tetragonal KBa4Be2Ti2B6O18ICl2 (space group P42nm) | r2SCAN meta-GGA | B_0 54 GPa
tetragonal Sr3Ni2O6 (space group I4/mmm) | r2SCAN meta-GGA | B_0 124 GPa